Computed values

RPBE on rescaled rev-vdW-DF2 geometries predicts that a substitutional In impurity at a lattice site 2.2 Å beneath the (111) surface of Rh (remark: the same calculation in rev-vdW-DF2 missed its lab check on pure metals) has a substitution energy (In taken from gaseous InH3 minus 3/2 H2, Rh returned to solid Rh) of -1.98 eV and a segregation energy (from the like site 4.3 Å deep, negative if this site is favored) of -0.22 eV.
BEEF-vdW on rescaled rev-vdW-DF2 geometries predicts that F in place of one Si atom 4.4 Å below the Co/Si-terminated CoSi(100) surface (remark: the same calculation in rev-vdW-DF2 missed its lab check on pure metals; the clean slab may be magnetic) has a substitution energy (F taken from gaseous HF minus ½ H2, Si returned to solid Si) of 4.50 eV.
r2SCAN+rVV10 on rescaled rev-vdW-DF2 geometries gives Zn substituting for one Al atom at a depth of 2.2 Å in Al/Ir-terminated IrAl(110) (remark: the same calculation in rev-vdW-DF2 missed its lab check on pure metals) a substitution energy (Zn taken from solid Zn, Al returned to solid Al) of 1.60 eV and a segregation energy (from the like site 4.4 Å deep, negative if this site is favored) of 0.22 eV.
DFT (r2SCAN) gives Y substituting for W in amorphous WN (site average) (remark: not checked against measurements; a learned potential made the glass) a substitution energy (against bulk Y and bulk W) of -2.23 eV.
BEEF-vdW on rescaled rev-vdW-DF2 geometries gives Al in place of one Ti atom 1.3 Å below the Si-terminated C49-TiSi2(021) surface (axes a < c < b, Al relaxes off the site) (remark: the same calculation in rev-vdW-DF2 missed its lab check on pure metals; the real surface would probably be partly covered by its own adatoms) a substitution energy (Al taken from solid Al, Ti returned to solid Ti) of 2.28 eV.
RPBE on rescaled rev-vdW-DF2 geometries predicts that O-doped Cu(111) (one substitutional O in the topmost layer) (optimized geometry has O off its nominal site) (remark: the same calculation in rev-vdW-DF2 missed its lab check on pure metals) has a substitution energy (O taken from gaseous H2O minus H2, Cu returned to solid Cu) of 1.97 eV and a segregation energy (from the like site 4.1 Å deep, negative if this site is favored) of -0.92 eV.
rev-vdW-DF2 gives a substitutional Pt impurity at a lattice site 4.4 Å beneath the (110) surface of W (remark: this method missed its lab check on pure metals) a substitution energy (Pt taken from solid Pt, W returned to solid W) of 0.85 eV.
rev-vdW-DF2 predicts that Si substituting for one Ir atom at a depth of 0.6 Å in Si-terminated IrSi(011) (axis convention b < a < c, Si relaxes away from the substitutional site) (remark: this method missed its lab check on pure metals; metastable, as the impurity lies lower away from the site) has a substitution energy (Si taken from solid Si, Ir returned to solid Ir) of 0.67 eV.
rev-vdW-DF2 gives a substitutional C impurity at a lattice site 4.6 Å beneath the (10-10) surface of Ru (optimized geometry has C off its nominal site) (remark: this method missed its lab check on pure metals) a substitution energy (C taken from gaseous CH4 minus 2 H2, Ru returned to solid Ru) of 4.56 eV.
rev-vdW-DF2 predicts that O-doped Ti(0001) (one substitutional O in the topmost layer) (optimized geometry has O off its nominal site) (remark: this method missed its lab check on pure metals; magnetic, but relaxed without spin; metastable, as the impurity lies lower away from the site) has a substitution energy (O taken from gaseous H2O minus H2, Ti returned to solid Ti) of -2.43 eV and a segregation energy (from the like site 4.5 Å deep, negative if this site is favored) of -1.00 eV.
BEEF-vdW on rescaled rev-vdW-DF2 geometries gives O in place of one Ir atom 4.4 Å below the Ir(111) surface (O relaxes off the site) (remark: the same calculation in rev-vdW-DF2 missed its lab check on pure metals) a substitution energy (O taken from gaseous H2O minus H2, Ir returned to solid Ir) of 4.24 eV.
BEEF-vdW on rescaled rev-vdW-DF2 geometries gives H_Si in NiSi2(111) (Si termination, depth 3.0 Å) (H sits at the side of the vacancy, whose formation is included) (remark: the same calculation in rev-vdW-DF2 missed its lab check on pure metals) a substitution energy (H taken from gaseous ½ H2, Si returned to solid Si) of 1.11 eV and a segregation energy (from the like site 4.6 Å deep, negative if this site is favored) of -0.06 eV.
BEEF-vdW on rescaled rev-vdW-DF2 geometries predicts that substitutional Hf at the Mo site 2.4 Å below the Si-terminated (10-11) surface of hexagonal MoSi2 (remark: the same calculation in rev-vdW-DF2 missed its lab check on pure metals) has a substitution energy (Hf taken from solid Hf, Mo returned to solid Mo) of 0.50 eV and a segregation energy (from the like site 4.6 Å deep, negative if this site is favored) of 0.19 eV.
BEEF-vdW on rescaled rev-vdW-DF2 geometries gives the Ni/Si-terminated NiSi(010) slab with I substituted for one of its top-layer Si atoms (axis convention b < a < c, I relaxes away from the substitutional site) (remark: the same calculation in rev-vdW-DF2 missed its lab check on pure metals) a substitution energy (I taken from gaseous HI minus ½ H2, Si returned to solid Si) of -1.12 eV and a segregation energy (from the like site 5.0 Å deep, negative if this site is favored) of -4.79 eV.
RPBE on rescaled rev-vdW-DF2 geometries predicts that a substitutional In impurity at a lattice site 1.9 Å beneath the (100) surface of Pd (remark: the same calculation in rev-vdW-DF2 missed its lab check on pure metals) has a substitution energy (In taken from gaseous InH3 minus 3/2 H2, Pd returned to solid Pd) of -3.67 eV and a segregation energy (from the like site 3.9 Å deep, negative if this site is favored) of -0.10 eV.
RPBE on r2SCAN geometries predicts that Si on W's site in amorphous W4N (mean over sites) (remark: not checked against measurements; a learned potential made the glass) has a substitution energy (against bulk Si and bulk W) of -0.42 eV.